Compound, System, Method, Remark, Energy above the wurtzite film [meV per formula unit]
"layered hexagonal phase of AlN containing zinc at 16.7% and hafnium at 16.7% of the cation sites, constrained to stay flat", "film constrained in plane to the (0001) net of the wurtzite phase, equibiaxial strain +3%, alloy modeled by one Al32Zn8Hf8N48 SQS", r2SCAN, not checked against measurements, 155.2
"layered hexagonal phase of AlN containing magnesium at 8.33% and silicon at 8.33% of the cation sites, constrained to stay flat", "film constrained in plane to the (0001) net of the wurtzite phase, equibiaxial strain -3%, alloy modeled by one Al40Mg4Si4N48 SQS", r2SCAN+rVV10, not checked against measurements, 666.8
planar-constrained hexagonal h-Al0.75Sc0.25N doped with Si on 6.25% of cation sites and charge-balanced by 2.08% cation vacancies, "film constrained in plane to the (0001) net of the wurtzite phase, equibiaxial strain +2%, alloy modeled by one Al32Sc12Si3N48 SQS", LDA, not checked against measurements, 127.3
"layered hexagonal phase of AlN containing calcium at 8.33% and titanium at 8.33% of the cation sites, constrained to stay flat", "film constrained in plane to the (0001) net of the wurtzite phase, equibiaxial strain -2%, alloy modeled by one Al40Ca4Ti4N48 SQS", HSE06 on r2SCAN+rVV10 geometries, not checked against measurements, 520.3